r2SCAN+rVV10 on r2SCAN geometries predicts that one impact of a neutral 50 eV Ar atom on fluorinated monoclinic HfO2(-111), with 18.3 F per nm² (incident at 75° from the normal, on a line that passes 1.62 Å from F 0.6 Å above the top and 1.93 Å from F 1.8 Å above the top, slab at 0 K, at the moment of the greatest force on the projectile) (remark: not checked against measurements; one trajectory, not a mean) has a potential energy (relative to the slab at rest and the projectile far away) of 7.86 eV.
DFT-r2SCAN predicts that an O atom (bonded to 2 In and 2 Ga; 3.40 Å from the defect) at an O vacancy (charge 0; the missing O was bonded to 2 In and 1 Ga; nearest metals Ga at 1.6 Å, In at 2.0 Å, In at 2.6 Å, In at 3.1 Å and In at 3.4 Å) in a-InGaO (In:Ga = 2:1) (remark: not checked against measurements; a learned potential made the glass; with the core hole its sign may differ) has an initial-state O 1s binding-energy shift (relative to its element's mean in the defect-free film) of 0.67 eV and an initial-state O 1s binding-energy shift (relative to the same atom without the defect) of 0.20 eV.
r2SCAN+rVV10 gives a Cl atom (in Cl4Ta; bonded to Ta; one of 4 alike) of the adsorbed product of the step N-H* + TaCl5 → N-TaCl4* + HCl on β-Si3N4(0001) with 6.0 NH2 and 6.0 NH per nm² (coverage 0.67 per nm²) (remark: the product may have lower forms) a bond length Cl-Ta of 2.35 Å and a height above the adsorbate-free surface's top heavy atom of 2.6 Å.
G0W0@ωB97X-D3(BJ)//ωB97X-D3(BJ) predicts that gaseous CH2FO (name: fluoromethoxy radical) (remark: not checked against measurements) has a binding energy of occupied level 13 (counted from the highest, with levels of like energy grouped) of 23.0 eV, a binding energy of occupied level 14 (counted from the highest, with levels of like energy grouped) of 32.1 eV, a binding energy of occupied level 15 (counted from the highest, with levels of like energy grouped) of 33.6 eV and a binding energy of occupied level 16 (counted from the highest, with levels of like energy grouped) of 38.2 eV.
B3LYP-D4/C-PCM gives the first transition state of Si-O bond breaking in the wet etching of SiO₂ by aqueous OH⁻ (cluster model Si(OH)₃-OSi(OSiH₃)₃) (3 further explicit waters, etchant at 1 mol/L, associative path; at this point: Si-O forms and H transfer) a Si-O distance (bond to the leaving group) of 1.710 Å, a magnitude of the imaginary frequency of 343 cm-1, a Si-O distance (forming bond) of 2.133 Å and an angle between the forming bond and the bond to the leaving group of 177 degrees.
HSE06+rVV10 on r2SCAN+rVV10 geometries predicts that one Cd atom on free-standing monolayer 1H-WS2 with O in place of one S of the upper face (remark: the same calculation in r2SCAN+rVV10 missed its lab check) has a binding energy (at its deepest site, against the free atom, positive if bound) of 0.35 eV, an energy relative to the free atom (at the transition state for passing through) of 7.69 eV, an energy relative to an adatom on the pristine sheet (at its deepest site) of -0.13 eV and an energy relative to an adatom on the pristine sheet (at the transition state for passing through) of 7.92 eV.
DD-PBE0 on HSE06 geometries gives Cu on Ge's site in diamond-cubic Ge in Fd-3m (at the measured lattice, charge -2, spin 1/2, about Cs symmetry, nucleus: Cu with 4 Ge at 2.30 to 2.35 Å, part of the defect, 2.35 Å from the atom with the most spin) (remark: probably depends on the cell's size; sensitive to the k-mesh) a net spin on the atom (in its Voronoi cell) of 0.139 electrons.
PBEsol at r2SCAN's lattice gives the (P(N) + Be(Ga)) complex in α-gallium mononitride (charge +1, C1 symmetry, local vibrational mode: the highest of 8) a harmonic wavenumber of 835 cm-1.
DFT-r2SCAN gives chlorine interstitial near the heterointerface of an amorphous HfO₂ film on amorphous In₃GaZn₂O₈ (d = 0.3 Å into a-In₃GaZn₂O₈ (interface 2), coordination 1 O + 1 Zn for charge +1 and 2 Hf + 1 Zn for charge -1) (remark: one site in one model; a metastable level in HSE06; the glass itself may hold the carrier; includes a wider rearrangement of the stack; not converged with the cell's size; the same calculation in HSE06 missed its lab check) a transition level above valence band of amorphous In3GaZn2O8 (+1/0) of 0.98 eV.
r2SCAN+rVV10//rev-vdW-DF2 gives the dissociation of adsorbed CH₂CCHCCH into adsorbed CH₂CCH and CHC on the Al-terminated NiAl(100) surface (remark: the same calculation in rev-vdW-DF2 missed its lab check) an activation barrier from the adsorbed reactant of 1.37 eV and an energy of the transition state relative to the gas-phase reactant of -3.48 eV.
DD-PBE0 predicts that chlorine incorporated in place of oxygen in an amorphous In-Zn-O network (In-to-Zn ratio of 2 to 1) (remark: a learned potential made the glass; not checked against measurements; only 4 of 8 sites gave a value; a lower hop is often missed; one hop doesn't show how mobile it is; the sites that gave a value needn't be typical) has a standard deviation over sites of the lowest single-hop barrier (charge +1, Cl moves to another place) of 0.97 eV.
ωB97M-V/SMD//B3LYP-D4 with no outer waters gives the aqueous-phase complexation reaction Zr(OH)₄(H₂O)₂ + C₄H₄O₄ ⇌ Zr(C₄H₂O₄)(OH)₂(H₂O)₂ + 2 H₂O (ligand, in any protonation state: maleate) (remark: not checked against measurements, and ωB97M-V/SMD's mean absolute error on binding constants is 9.3 log units) a log10 of the equilibrium constant at 25 °C of 8.8 and a standard Gibbs energy of reaction at 25 °C of -50.4 kJ/mol.